{"formula": "Ba3Sr", "sg": "Cmcm", "case": "(001) surface, 13.7 Å film", "xc": "r2SCAN+SOC", "DOS near EF (about ±0.2 eV) [states/eV per atom]": 1.364}
{"formula": "Hf6In2N(0001) surface", "sg": "P-3m1", "case": "slab thickness = 10.2 Å", "xc": "HSE06", "work function φ [eV]": 4.31}
{"formula": "beta-SrHN(010) surface", "case": "slab thickness = 9.7 Å", "xc": "HSE06", "calculated bandgap energy [eV]": 1.89}
{"formula": "ordered CuS0.5Te0.5", "sg": "P4mm", "case": "S-site Br, with 25% bromine", "xc": "r²SCAN", "DOS near EF (about ±0.4 eV) [states/eV per atom]": 0.532}
{"formula": "ordered Mg0.5Hg0.5Se", "sg": "Cm", "xc": "PBEsol", "lattice parameter a [angstrom]": 14.19, "cell parameter along the b axis [angstrom]": 4.301, "c [angstrom]": 7.331, "mass per unit volume [g/cm³]": 5.779, "mean nearest-neighbor separation [angstrom]": 2.592, "cell angle beta (conventional cell) [deg]": 100.4}
{"formula": "LaY2Ni4Zn2", "sg": "C2/m", "case": "(010) surface, 6.2 Å film", "xc": "r²SCAN", "E_surf [J m-2]": 1.41}
{"formula": "CaCr2B6", "sg": "Immm", "case": "neutral B-site vacancy (site 2 of 2), 27-atom supercell", "xc": "r²SCAN", "mean outward relaxation of the nearest neighbours around the defect [angstrom]": 0.112, "greatest distance moved by any host atom [angstrom]": 0.134}
{"formula": "YMn2Ga4", "sg": "I4/mmm", "xc": "PET-OMat-S (machine-learned potential)", "remark": "without LO-TO splitting", "maximum zone-center phonon frequency (no LO-TO splitting) [cm-1]": 238}
{"formula": "Mo4ReS8Se2", "sg": "Cm", "case": "nanosheet, layer number N = 1", "xc": "r2SCAN+D3(BJ)+SOC", "remark": "doubtful: the average over energy may be far from the value at the Fermi level itself, and can even change the other way", "DOS near EF (about ±0.2 eV) [states/eV per atom]": 0.450}
{"formula": "Ti4NiGe3", "sg": "I4/mcm", "xc": "PET-OMat-S (machine-learned potential)", "remark": "without LO-TO splitting", "maximum zone-center phonon frequency (no LO-TO splitting) [cm-1]": 340}
{"formula": "Ga6Al2N3As5", "sg": "P1", "case": "neutral N-site vacancy (site 1 of 3), relative to the pure elements, supercell of 32 atoms", "xc": "PBEsol", "formation enthalpy [eV]": 1.52}
{"formula": "Mg4Zn3O7", "sg": "R3", "case": "neutral Zn-site vacancy, relative to the pure elements, supercell of 28 atoms", "xc": "optB88-vdW", "remark": "doubtful: it includes the strain energy of another functional's geometry", "formation enthalpy [eV]": 5.10}
{"formula": "HfPt6Cu", "sg": "P4/mmm", "case": "neutral H interstitial, 32-atom cell, from the pure elements", "xc": "PBEsol", "formation enthalpy [eV]": 0.07}
{"formula": "L21 VNi2Al(110) surface", "case": "slab thickness = 6.1 Å", "xc": "r²SCAN", "work function φ [eV]": 4.58}
{"formula": "Ca3Pd9B2Sn", "sg": "P-3m1", "case": "Ca-site Cd (12-fold site), 1 out of 6", "xc": "PBEsol", "substitution energy E_sub [eV]": 1.10}
{"formula": "V5Cu(010) surface", "sg": "Cmmm", "case": "slab thickness = 6.0 Å", "xc": "HSE06", "remark": "doubtful: it includes the strain energy of another functional's geometry", "E_surf [J m-2]": 3.30}
{"formula": "wurtzite ZnS", "case": "Zn-site Ir, 1 out of 18", "xc": "LDA", "calculated HOMO-LUMO gap [eV]": 0.337}
{"formula": "TaCu2Al(110) surface", "sg": "P4/mmm", "case": "slab thickness = 6.1 Å", "xc": "r2SCAN+SOC", "remark": "doubtful", "DOS near EF (about ±0.2 eV) [states/eV per atom]": 0.597}
{"formula": "Hf2Ti3Nb3C4", "sg": "P3m1", "case": "P substituting for C (site 3 of 4), 1 in 16", "xc": "SevenNet-l3i5 (machine-learned potential)", "substitution energy E_sub [eV]": 0.45}
{"formula": "Rb2ReFCl5", "sg": "I4mm", "case": "neutral F-site vacancy, relative to the pure elements, supercell of 36 atoms", "xc": "r2SCAN+rVV10", "remark": "doubtful: it includes the strain energy of another functional's geometry", "formation enthalpy [eV]": 4.67}
{"formula": "TiRuCoAl", "sg": "F-43m", "xc": "SevenNet-0 (machine-learned potential)", "GH [GPa]": 60.81, "VRH Young's modulus [GPa]": 166.3, "elastic stiffness coefficient c11 [GPa]": 270.5, "elastic stiffness coefficient c12 [GPa]": 178.6, "elastic stiffness coefficient c44 [GPa]": 73.34, "Poisson's ratio (Voigt–Reuss–Hill average)": 0.367}
{"formula": "Rb2CrF5", "sg": "P4/mmm", "xc": "LDA", "maximum site-projected spin moment [Bohr magnetons]": 2.921}
{"formula": "TaPt14Cu", "sg": "P4/mmm", "xc": "HSE06", "heat of formation [eV per atom]": -0.30}
{"formula": "ordered Cd0.25Hg0.75Se0.5Te0.5", "sg": "R3m", "xc": "Stillinger-Weber (force field)", "B0 [GPa]": 47}